First-principles data

[r2SCAN+rVV10] Ce-doped m-ZrO2 (P21/c), 6.25 cat% Ce, coherent with the (001) plane of the polar phase at -3% biaxial strain, in its own most stable orientation, one SQS supercell (Zr30Ce2O64) (remark: the monoclinic phase is strongly distorted): Born effective charge Z* of Ce (average) = 5.49 e, Born effective charge Z* of Zr (average) = 5.37 e, Born effective charge Z* of O (average) = -2.69 e
[r2SCAN+rVV10] Ce-doped tetragonal Hf0.5Zr0.5O2 (P42/nmc) with 6.25% of the cation sites substituted, coherent with the (001) plane of the polar phase at -1% biaxial strain, in its own most stable orientation, one SQS supercell (Hf15Zr15Ce2O64): Born effective charge Z* of Ce (average) = 5.38 e, Born effective charge Z* of Hf (average) = 5.35 e, Born effective charge Z* of Zr (average) = 5.44 e, Born effective charge Z* of O (average) = -2.70 e
[r2SCAN+rVV10] polar Pca2₁ phase of Hf0.5Zr0.5O2 with 6.25 cat.% Ce, fully relaxed, single Hf15Zr15Ce2O64 SQS: Born effective charge Z* of Ce (average) = 5.50 e, Born effective charge Z* of Hf (average) = 5.28 e, Born effective charge Z* of Zr (average) = 5.36 e, Born effective charge Z* of O (average) = -2.67 e
[r2SCAN+rVV10] tetragonal (P42/nmc) HfO2 with Ce on 12.5% of the cation sites, stress-free, one quasi-random Hf28Ce4O64 cell (remark: the tetragonal cell is distorted, and is tetragonal only on average): Born effective charge Z* of Ce (average) = 5.32 e, Born effective charge Z* of Hf (average) = 5.29 e, Born effective charge Z* of O (average) = -2.65 e
[r2SCAN+rVV10] monoclinic (P21/c) Hf0.25Zr0.75O2 with Ce on 6.25% of the cation sites, stress-free, one quasi-random Zr23Hf7Ce2O64 cell: Born effective charge Z* of Ce (average) = 5.52 e, Born effective charge Z* of Zr (average) = 5.31 e, Born effective charge Z* of Hf (average) = 5.24 e, Born effective charge Z* of O (average) = -2.65 e
[r2SCAN+rVV10] tetragonal P42/nmc phase of ZrO2 with 12.5% Ce on cation sites, the dopants filling neighbouring cation planes one after another, planes normal to the polar phase's b axis, Zr28Ce4O64 supercell, cell shape and volume relaxed to zero stress: Born effective charge Z* of Ce (average) = 5.42 e, Born effective charge Z* of Zr (average) = 5.51 e, Born effective charge Z* of O (average) = -2.75 e
[r2SCAN+rVV10] polar orthorhombic (Pca21) Hf0.25Zr0.75O2 with Ce on 3.12% of the cation sites, stress-free, one quasi-random Zr24Hf7CeO64 cell: Born effective charge Z* of Ce (average) = 5.53 e, Born effective charge Z* of Zr (average) = 5.37 e, Born effective charge Z* of Hf (average) = 5.29 e, Born effective charge Z* of O (average) = -2.68 e
[r2SCAN+rVV10] Ce-doped tetragonal HfO2 (P42/nmc) with 6.25% of the cation sites substituted, coherent with the (001) plane of the polar phase at -3% biaxial strain, in its own most stable orientation, one SQS supercell (Hf30Ce2O64): Born effective charge Z* of Ce (average) = 5.37 e, Born effective charge Z* of Hf (average) = 5.31 e, Born effective charge Z* of O (average) = -2.66 e